First-principles data

Compound & System & Theory & Remark & ¹⁷O quadrupolar coupling constant C_Q [MHz] \\
\hline
amorphous InGaZnO4 (cooled at 3 K/ps) & O atom (bonded to 1 In, 1 Ga and 1 Zn; 2.94 Å from the defect) at interstitial H (charge -1; as H on metal; nearest metals Zn at 1.7 Å, Ga at 1.8 Å, Ga at 3.0 Å, Zn at 3.3 Å and Ga at 3.3 Å) & LAK on r2SCAN geometries & such values missed their lab check; a learned potential made the glass; usually not the lowest form at this charge; includes a lasting rearrangement of the glass & 4.84 \\